Si(100)-(2×1):H with one H on each dimer atom, etch step (*Si)2SiF2 + HF(g) → (*Si)SiF3 + *SiH (HF breaking the Si-Si back bond; once the site has reacted with 1 HF), 1.18 nm² supercell by ωB97M-V//r2SCAN+rVV10 (remark: r2SCAN+rVV10 missed its lab check on barriers) -> activation energy from the adsorbed state 1.73 eV, transition state energy with respect to the separated reactants 1.45 eV, reverse barrier 2.78 eV
BPSG (Si28B6P4O75 model, Si:B:P = 14:3:2), reaction Si-O + HF → Si-F + H-O of one molecule with one Si-O bond, in the pre-reactive complex for attack at Si in 4-fold O coordination, at a typical 1.62 Å bond to a leaving O that links 2 Si at an angle of 143° by r2SCAN+rVV10 (remark: the glass is a bond-switching model) -> distance between the attacked Si and the leaving O 1.61 Å, d(Si–F) between the attacked atom and the F from the molecule 2.89 Å, d(F_molecule–H_transferred) 0.95 Å, distance of the transferred hydrogen atom from the leaving oxygen atom 2.97 Å
gaseous RuCpH(CO)2⁺, doublet, cation of: dicarbonyl(cyclopentadienyl)hydridoruthenium by ωB97X-D3(BJ) -> ZPVE 3.024 eV
Ta-doped 2H-MoSe2 (P63/mmc) with 4.17% of Mo sites substituted (6.7×10²⁰ cm⁻³), neutral dopants periodically arranged in the layered bulk, cell fixed to the undoped r2SCAN+rVV10 one, spin-orbit interaction omitted by TASK on r2SCAN+rVV10 geometries (remark: the same calculation in HSE06 missed its lab check) -> theoretical change in the gap between the host-like VBM and CBM on doping -0.040 eV
gas-phase dissociative ionization e⁻ + Ta(SiMe3)F4 → Ta(SiMe3)F3⁺ + F + 2 e⁻ by ωB97M-V//ωB97X-D3(BJ) (remark: not checked against measurements) -> 0 K thermochemical threshold energy 12.69 eV
ZrSiO4 [I41/amd], vacancy of O next to interstitial H, in its lowest form at each charge by hybrid DFT (HSE06) (remark: not checked against measurements) -> formation energy relative to the unstrained crystal at -1.5% hydrostatic volume strain, charge -3, Fermi energy at the valence band edge 120 meV, formation energy relative to the unstrained crystal at +1.5% hydrostatic volume strain, charge -3, Fermi energy at the valence band edge -153 meV, change in defect formation energy at -2% biaxial strain in the (001) plane for charge state -3, with the Fermi level at the VBM 19 meV, change in defect formation energy at +2% biaxial strain in the (001) plane for charge state -3, with the Fermi level at the VBM -189 meV, formation enthalpy change of the defect in charge state -3 with uniaxial loading along [100] to -1% strain, preferred orientation, Fermi energy at the valence-band edge -24 meV, formation enthalpy change of the defect in charge state -3 with uniaxial loading along [100] to +1% strain, preferred orientation, Fermi energy at the valence-band edge -65 meV
Ir self-adatom on Ir(111) with 25 at.% Ga in the outermost layer by transition-state theory on r2SCAN+rVV10 (remark: not checked against measurements; the added element's arrangement is assumed; the prefactor is assumed, and may be tenfold off) -> exchange rate per path with a surface atom at 25 °C 510 s⁻¹, exchange rate per path with a surface atom at 100 °C 47000 s⁻¹, exchange rate per path with a surface atom at 250 °C 8.1e+06 s⁻¹, exchange rate per path with a surface atom at 400 °C 1.4e+08 s⁻¹
one Al atom replacing one Si atom 1.5 Å under the Si-terminated (111) face of CoSi2 by rev-vdW-DF2 -> height h of Al above the top atoms of the bare surface -1.45 Å, distance of Al from the ideal lattice position 0.02 Å, Al–Co nearest-neighbour distance 2.36 Å, Al–Si nearest-neighbour distance 2.63 Å, Al Bader charge 1.97 e, maximum relaxation distance of any host atom 0.07 Å
Ir5La [P6/mmm], r2SCAN-optimized geometry by HSE06 + Boltzmann transport with a constant mean free path (remark: not checked against measurements) -> transverse orbital magnetoresistance Δρ/ρ at Bλ = 100 T nm (averaged over three axes) 3.0 %, transverse orbital magnetoresistance Δρ/ρ at Bλ = 1000 T nm (averaged over three axes) 64 %, orbital magnetoresistance with field parallel to current (average of three axes, B times mean free path = 100 T nm) 1.4 %, orbital magnetoresistance with field parallel to current (average of three axes, B times mean free path = 1000 T nm) 24 %
gaseous Zr(NMe2)3(OMe) by PBE0-D3(BJ) -> Zr-N bond length (central atom to ligand) 2.045 Å, Zr-O bond length (central atom to ligand) 1.944 Å, central Zr atomic charge from intrinsic atomic orbitals 1.44 e, atoms-in-molecules (AIM) charge of the central Zr atom 2.45 e
the reaction TiCpCl3* + Al(CH3)2* → TiCpCl2* + Al(CH3)2Cl* on Al-terminated γ-TiAl(110) by optB88-vdW//rev-vdW-DF2 (remark: this method puts whole depositions too far uphill) -> ΔE of reaction with adsorbates at infinite separation -1.12 eV
α-alumina [R-3c], cobalt at an interstitial site, charge +3, atom: Al with 6 O at 1.81 to 1.97 Å and 1 Co at 2.26 Å, 2.3 Å from the defect by DFT (r2SCAN) -> ground-state partial charge on aluminum from Bader analysis 2.50 e, change in Al Bader charge relative to the perfect crystal -0.01 e
the gas-phase reaction CH2CHNCH2 → CH2CH + CH2N by rev-vdW-DF2//PBE0-D3(BJ) (remark: not checked against measurements) -> ΔHr(T = 298 K) 369.0 kJ/mol
Ga dangling bond with two As and one O back-bond near the Al2O3/Ga-terminated GaAs(001) interface, 0.5 Å into the GaAs from interface 2, the lower cation-terminated (001) face of GaAs against Al2O3, total charge 0, reaction: Ga• + H2 → Ga-H + H by HISS (remark: one path at one site in one model; the released atom ends up bonded, not free; not checked against measurements) -> forward activation energy 0.65 eV, reverse barrier 0.76 eV, reaction energy, ΔE -0.11 eV
amorphous InGaZnO4, Zn atom (bonded to 4 O; 2.95 Å from the defect) at interstitial H (charge -1; as H on metal; nearest metals Zn at 1.7 Å, Ga at 1.8 Å, Zn at 2.7 Å, Ga at 2.9 Å and Zn at 3.0 Å) by DFT (r2SCAN) (remark: such values missed their lab check; a learned potential made the glass; usually not the lowest form at this charge) -> nuclear quadrupole coupling constant C_Q of ⁶⁷Zn -20.6 MHz, asymmetry parameter of the nuclear quadrupole interaction 0.64
reaction Co(iPr-amd)* → Co(CH3CH(CH2)NC(CH3)NCH(CH3)CH3)* + H* on Co(0001), iPr-amd: N,N'-diisopropylacetamidinate by rev-vdW-DF2 -> C-H separation at the saddle point for the dissociating bond 1.55 Å, imaginary frequency of the transition state (magnitude, rigid slab) 919 1/cm, net atomic Bader charges summed over the adsorbate in the transition state -0.42 e, zero-point energy correction to the forward activation energy -0.16 eV
amorphous In2O3, In atom (bonded to 6 O; 3.40 Å from the defect) at interstitial H (charge -1; as H on metal; nearest metals In at 1.8 Å, In at 2.0 Å, In at 3.1 Å, In at 3.4 Å and In at 3.4 Å) by DFT (r2SCAN) (remark: such values missed their lab check, which had only other elements; a learned potential made the glass; usually not the lowest form at this charge; includes a lasting rearrangement of the glass) -> QCC C_Q for In-115 76 MHz, asymmetry parameter of the nuclear quadrupole interaction 0.45
otherwise clean 2×1 surface of fully strained Si0.75Ge0.25(001) on Si, in-plane strain −1.0%, reaction H* + H* → H2(g) (recombinative desorption) at the two atoms of one dimer (Si-H and Ge-H), 2.36 nm² supercell by RPBE//r2SCAN+rVV10 (remark: r2SCAN+rVV10 missed its lab check on barriers; a higher saddle may lie on the way; one random arrangement of the alloy; other bonds change too; the surface rearranged as it relaxed) -> Ea 1.81 eV, reverse barrier height with respect to the products in their adsorbed state 0.67 eV
aluminum nitride (AlN), silicon-on-nitrogen substitution by hybrid DFT (HSE06) (remark: not checked against measurements) -> PL FWHM (300 K, electron capture, initial charge 0) 0.58 eV
the transition state of the gas-phase protolysis Si(CH3)3(N(CH3)2) + CH3OH → Si(CH3)3(OCH3) + HN(CH3)2, singlet path by ωB97X-D3(BJ) -> length of the Si-N bond being cleaved 1.89 Å, Mayer bond order for the Si-N bond being cleaved 0.77, length of the H-O bond being cleaved 1.33 Å, Mayer bond order for the H-O bond being cleaved 0.37, length of the forming Si–O bond 2.25 Å, Mayer bond order (MBO) of the Si–O bond being formed 0.39
gas-phase dissociative electron attachment e⁻ + Zr(MeCp)(OMe) → Zr(OMe)⁻ + MeCp by ωB97M-V//ωB97X-D3(BJ) (remark: not checked against measurements) -> 0 K thermochemical threshold energy 4.00 eV
amorphous InGaO_x (In/Ga = 1/1), Ga atom (bonded to 4 O; 2.78 Å from the defect) at interstitial H (charge -1; as a hydroxyl; nearest metals Ga at 2.4 Å, Ga at 2.5 Å, Ga at 2.5 Å, Ga at 2.8 Å and In at 2.9 Å) by HSE06 on r2SCAN geometries (remark: such values missed their lab check; a learned potential made the glass; it may ionize in a larger cell; metals trap two of the electrons, and in HSE06 such forms are almost never as stable as charge +1; includes a lasting rearrangement of the glass) -> ⁷¹Ga quadrupole coupling C_Q (eQV_zz/h) -26.6 MHz
Co at the coincidence interface of Cu(111) with Ta-terminated rock-salt TaN(111), one solute atom per 0.72 nm², matched at 13:9 surface cells, rotated by 13.9°, TaN strained by -2.3% and -2.3% by DFT (r2SCAN) (remark: not checked against measurements; an idealized interface, with no sites tried inside the TaN; the partner has distorted; the conductor would break within itself first) -> free-surface segregation energy of a solute from a substitutional site in bulk Cu to the TaN fracture surface (negative if bound) -0.43 eV
freestanding rutile-type GeO2 (P42/mnm) nanosheet with (101) faces and a thickness of 6 cation layers, no adsorbates by r2SCAN+rVV10 (remark: not checked against measurements) -> tensile (+) or compressive (−) surface stress along the cell's 4.40 Å axis 0.10 N/m, surface stress component perpendicular to the 4.40 Å axis (positive in tension) 1.08 N/m, shear surface stress along the 4.40 Å cell edge (absolute value) 0.00 N/m